First-principles data

[r²SCAN+rVV10] Ag2VO3(OH) (P21), (001) facet: E_surf = 0.3 J/m²
[r2SCAN] IrPt7Si2 (Pmm2): net magnetic moment μ = 0.0 Bohr magnetons per atom
[r2SCAN] Co21Cu6Al23Si4 (P-43m): atomic volume = 12 Å3/atom
[r2SCAN] Mg2Pt2SbTe (P-4m2): net magnetic moment μ = 0.0 Bohr magnetons per atom
[r²SCAN+rVV10] Ga3SbAs2 (Imm2): net magnetic moment μ = 0.0 Bohr magnetons per atom
[PBEsol] Ni4Cu14Be16TlBi (P4mm): net magnetic moment μ = 0.0 Bohr magnetons per atom
[r²SCAN+rVV10] Sr12Ca4BiAs3Te10 (Pm): formation enthalpy = -1.8 eV atom⁻¹
[r²SCAN+rVV10] RbAl7O2N6 (I-4m2): atomic volume = 11 Å3/atom
[r2SCAN] pyrite-type PtP2: bulk modulus B_0 = 192 GPa
[r²SCAN+D4] AlMo3Si2(NH)2(OH)N6 (Cm): atomic volume = 9 Å3/atom
[r²SCAN+rVV10] KNdCl4 (I41/amd) (remark: 4f moments left out): net magnetic moment μ = 0.0 Bohr magnetons per atom
[r2SCAN] Ni8IrAl8Si2 (R-3m): net magnetic moment μ = 0.0 Bohr magnetons per atom